DFT results

isolated V⁰–Tc⁰ atom pair, lowest state found, referenced to the free atoms by scalar-relativistic r2SCAN (remark: not checked against measurements; r2SCAN's free V atom has a configuration that isn't the lowest in CCSD(T); r2SCAN's free Tc atom has a configuration that isn't the lowest in CCSD(T)) -> interatomic potential energy U(r) at r = 0.9 Å 163.8 eV, interatomic potential energy U(r) at r = 1 Å 93.48 eV, interatomic potential energy U(r) at r = 1.1 Å 52.52 eV, interatomic potential energy U(r) at r = 1.2 Å 27.93 eV, interatomic potential energy U(r) at r = 1.3 Å 13.14 eV, interatomic potential energy U(r) at r = 1.4 Å 4.516 eV
an isolated pair of neutral Ti and Hf atoms, lowest electronic state found, relative to the separate atoms by scalar-relativistic r2SCAN (remark: not checked against measurements) -> interatomic potential energy U(r) at r = 0.7 Å 619.7 eV, interatomic potential energy U(r) at r = 0.8 Å 359.2 eV, interatomic potential energy U(r) at r = 0.9 Å 211.4 eV
an isolated pair of neutral I and Hf atoms, lowest electronic state found, relative to the separate atoms by scalar-relativistic Hartree-Fock (remark: not checked against measurements; lacks spin-orbit coupling, which matters here) -> interatomic potential energy U(r) at r = 1.1 Å 203.2 eV, interatomic potential energy U(r) at r = 1.2 Å 137.4 eV, interatomic potential energy U(r) at r = 1.3 Å 93.98 eV, interatomic potential energy U(r) at r = 1.4 Å 64.82 eV, interatomic potential energy U(r) at r = 1.5 Å 44.75 eV, interatomic potential energy U(r) at r = 1.6 Å 30.77 eV
an isolated pair of neutral K atoms, lowest electronic state found, relative to the separate atoms by scalar-relativistic MP2 (remark: not checked against measurements) -> interatomic potential energy U(r) at r = 1.8 Å 7.552 eV, interatomic potential energy U(r) at r = 2 Å 3.934 eV, interatomic potential energy U(r) at r = 2.2 Å 2.090 eV, interatomic potential energy U(r) at r = 2.4 Å 1.124 eV, interatomic potential energy U(r) at r = 2.6 Å 0.573 eV, interatomic potential energy U(r) at r = 2.8 Å 0.222 eV
isolated Cu⁰–Tc⁰ atom pair, lowest state found, referenced to the free atoms by scalar-relativistic CCSD(T) (remark: not checked against measurements) -> interatomic potential energy U(r) at r = 0.7 Å 562.7 eV, interatomic potential energy U(r) at r = 0.8 Å 323.0 eV, interatomic potential energy U(r) at r = 1.3 Å 29.71 eV, interatomic potential energy U(r) at r = 1.4 Å 19.02 eV, interatomic potential energy U(r) at r = 1.6 Å 7.309 eV, interatomic potential energy U(r) at r = 1.8 Å 2.052 eV
isolated Kr⁰–Cd⁰ atom pair, lowest state found, referenced to the free atoms by scalar-relativistic MP2 (remark: not checked against measurements) -> interatomic potential energy U(r) at r = 0.45 Å 3512.0 eV, interatomic potential energy U(r) at r = 0.5 Å 2532.7 eV, interatomic potential energy U(r) at r = 0.6 Å 1432.6 eV, interatomic potential energy U(r) at r = 0.7 Å 867.4 eV, interatomic potential energy U(r) at r = 0.8 Å 533.3 eV, interatomic potential energy U(r) at r = 0.9 Å 326.8 eV
isolated Cu⁰–Ru⁰ atom pair, lowest state found, referenced to the free atoms by scalar-relativistic MP2 (remark: not checked against measurements) -> interatomic potential energy U(r) at r = 0.7 Å 568.7 eV, interatomic potential energy U(r) at r = 0.8 Å 328.2 eV, interatomic potential energy U(r) at r = 0.9 Å 197.9 eV, interatomic potential energy U(r) at r = 1.3 Å 27.79 eV, interatomic potential energy U(r) at r = 1.4 Å 16.91 eV, interatomic potential energy U(r) at r = 1.6 Å 6.047 eV
isolated P⁰–Ca⁰ atom pair, lowest state found, referenced to the free atoms by scalar-relativistic r2SCAN (remark: not checked against measurements) -> interatomic potential energy U(r) at r = 0.45 Å 945.4 eV, interatomic potential energy U(r) at r = 0.5 Å 707.6 eV, interatomic potential energy U(r) at r = 0.6 Å 428.3 eV, interatomic potential energy U(r) at r = 0.7 Å 282.0 eV, interatomic potential energy U(r) at r = 0.8 Å 190.5 eV, interatomic potential energy U(r) at r = 0.9 Å 125.5 eV
isolated Na⁰–Cs⁰ atom pair, lowest state found, referenced to the free atoms by scalar-relativistic PBE0 (remark: not checked against measurements; the basis may hold a barely bound electron too tightly) -> interatomic potential energy U(r) at r = 0.35 Å 3019.0 eV
isolated Cr⁰–Cs⁰ atom pair, lowest state found, referenced to the free atoms by scalar-relativistic Hartree-Fock (remark: not checked against measurements) -> interatomic potential energy U(r) at r = 0.7 Å 662.6 eV, interatomic potential energy U(r) at r = 0.8 Å 421.2 eV, interatomic potential energy U(r) at r = 0.9 Å 277.5 eV, interatomic potential energy U(r) at r = 1 Å 182.7 eV, interatomic potential energy U(r) at r = 1.1 Å 121.3 eV, interatomic potential energy U(r) at r = 1.2 Å 82.98 eV
an isolated pair of neutral B and Mo atoms, lowest electronic state found, relative to the separate atoms by scalar-relativistic CCSD(T) (remark: not checked against measurements) -> interatomic potential energy U(r) at r = 1.5 Å -0.318 eV, interatomic potential energy U(r) at r = 1.6 Å -1.336 eV
isolated Ar⁰–I⁰ atom pair, lowest state found, referenced to the free atoms by scalar-relativistic LDA (remark: not checked against measurements) -> interatomic potential energy U(r) at r = 3.25 Å -0.113 eV, interatomic potential energy U(r) at r = 3.5 Å -0.092 eV
isolated Ru⁰–Sb⁰ atom pair, lowest state found, referenced to the free atoms by scalar-relativistic MP2 (remark: not checked against measurements) -> interatomic potential energy U(r) at r = 1 Å 252.7 eV, interatomic potential energy U(r) at r = 1.1 Å 164.9 eV, interatomic potential energy U(r) at r = 1.2 Å 107.5 eV, interatomic potential energy U(r) at r = 1.3 Å 69.07 eV, interatomic potential energy U(r) at r = 1.4 Å 43.11 eV, interatomic potential energy U(r) at r = 1.5 Å 26.94 eV
an isolated pair of neutral Ca and Hg atoms, lowest electronic state found, relative to the separate atoms by scalar-relativistic r2SCAN (remark: not checked against measurements) -> interatomic potential energy U(r) at r = 0.3 Å 9123.5 eV, interatomic potential energy U(r) at r = 0.35 Å 6135.0 eV, interatomic potential energy U(r) at r = 0.4 Å 4233.4 eV, interatomic potential energy U(r) at r = 0.45 Å 2996.0 eV, interatomic potential energy U(r) at r = 0.5 Å 2179.0 eV, interatomic potential energy U(r) at r = 0.6 Å 1231.5 eV
isolated Sr⁰–Nb⁰ atom pair, lowest state found, referenced to the free atoms by scalar-relativistic Hartree-Fock (remark: not checked against measurements) -> interatomic potential energy U(r) at r = 2.2 Å 2.683 eV, interatomic potential energy U(r) at r = 2.4 Å 1.346 eV, interatomic potential energy U(r) at r = 2.6 Å 0.593 eV
an isolated pair of neutral Ca and Kr atoms, lowest electronic state found, relative to the separate atoms by scalar-relativistic MP2 (remark: not checked against measurements) -> interatomic potential energy U(r) at r = 2.8 Å 0.516 eV, interatomic potential energy U(r) at r = 3 Å 0.341 eV, interatomic potential energy U(r) at r = 3.25 Å 0.205 eV, interatomic potential energy U(r) at r = 3.5 Å 0.116 eV, interatomic potential energy U(r) at r = 3.75 Å 0.059 eV, interatomic potential energy U(r) at r = 4 Å 0.022 eV
isolated Sc⁰–Nb⁰ atom pair, lowest state found, referenced to the free atoms by scalar-relativistic r2SCAN (remark: not checked against measurements) -> interatomic potential energy U(r) at r = 0.6 Å 860.8 eV, interatomic potential energy U(r) at r = 0.7 Å 517.1 eV, interatomic potential energy U(r) at r = 0.8 Å 308.8 eV, interatomic potential energy U(r) at r = 0.9 Å 186.3 eV, interatomic potential energy U(r) at r = 1 Å 116.7 eV, interatomic potential energy U(r) at r = 1.1 Å 73.14 eV
isolated B⁰–Ca⁰ atom pair, lowest state found, referenced to the free atoms by scalar-relativistic Hartree-Fock (remark: not checked against measurements) -> interatomic potential energy U(r) at r = 0.1 Å 7542.2 eV, interatomic potential energy U(r) at r = 0.125 Å 5316.3 eV, interatomic potential energy U(r) at r = 0.15 Å 3946.3 eV, interatomic potential energy U(r) at r = 0.2 Å 2382.5 eV, interatomic potential energy U(r) at r = 0.25 Å 1529.6 eV, interatomic potential energy U(r) at r = 0.3 Å 1021.8 eV
isolated Kr⁰–Mo⁰ atom pair, lowest state found, referenced to the free atoms by scalar-relativistic MP2 (remark: not checked against measurements) -> interatomic potential energy U(r) at r = 1 Å 195.1 eV, interatomic potential energy U(r) at r = 1.1 Å 128.1 eV, interatomic potential energy U(r) at r = 1.2 Å 84.69 eV, interatomic potential energy U(r) at r = 1.3 Å 57.08 eV, interatomic potential energy U(r) at r = 1.4 Å 38.81 eV, interatomic potential energy U(r) at r = 1.5 Å 26.21 eV
an isolated pair of neutral C and Na atoms, lowest electronic state found, relative to the separate atoms by scalar-relativistic ωB97M-V (remark: not checked against measurements) -> interatomic potential energy U(r) at r = 0.3 Å 740.1 eV, interatomic potential energy U(r) at r = 0.35 Å 524.6 eV, interatomic potential energy U(r) at r = 0.4 Å 375.8 eV, interatomic potential energy U(r) at r = 0.45 Å 272.1 eV, interatomic potential energy U(r) at r = 0.5 Å 199.6 eV, interatomic potential energy U(r) at r = 0.6 Å 111.7 eV
an isolated pair of neutral O and In atoms, lowest electronic state found, relative to the separate atoms by scalar-relativistic LDA (remark: not checked against measurements) -> interatomic potential energy U(r) at r = 0.2 Å 7367.2 eV, interatomic potential energy U(r) at r = 0.25 Å 4551.9 eV, interatomic potential energy U(r) at r = 0.3 Å 2974.5 eV, interatomic potential energy U(r) at r = 0.35 Å 2050.3 eV, interatomic potential energy U(r) at r = 0.4 Å 1473.8 eV, interatomic potential energy U(r) at r = 0.45 Å 1079.9 eV
isolated Mg⁰–Mo⁰ atom pair, lowest state found, referenced to the free atoms by scalar-relativistic PBE0 (remark: not checked against measurements) -> interatomic potential energy U(r) at r = 0.2 Å 9407.9 eV, interatomic potential energy U(r) at r = 0.25 Å 5793.8 eV, interatomic potential energy U(r) at r = 0.3 Å 3772.8 eV, interatomic potential energy U(r) at r = 0.35 Å 2590.8 eV, interatomic potential energy U(r) at r = 0.4 Å 1860.1 eV, interatomic potential energy U(r) at r = 0.45 Å 1369.7 eV
isolated O⁰–Fe⁰ atom pair, lowest state found, referenced to the free atoms by scalar-relativistic Hartree-Fock (remark: not checked against measurements) -> interatomic potential energy U(r) at r = 0.9 Å 41.18 eV, interatomic potential energy U(r) at r = 1 Å 25.67 eV, interatomic potential energy U(r) at r = 1.1 Å 15.05 eV, interatomic potential energy U(r) at r = 1.2 Å 8.386 eV, interatomic potential energy U(r) at r = 1.3 Å 4.355 eV, interatomic potential energy U(r) at r = 1.4 Å 1.883 eV
isolated C⁰–I⁰ atom pair, lowest state found, referenced to the free atoms by scalar-relativistic Hartree-Fock (remark: not checked against measurements) -> interatomic potential energy U(r) at r = 1.1 Å 44.67 eV, interatomic potential energy U(r) at r = 1.2 Å 28.19 eV, interatomic potential energy U(r) at r = 1.3 Å 17.10 eV, interatomic potential energy U(r) at r = 1.4 Å 9.909 eV, interatomic potential energy U(r) at r = 1.5 Å 5.329 eV, interatomic potential energy U(r) at r = 1.6 Å 2.470 eV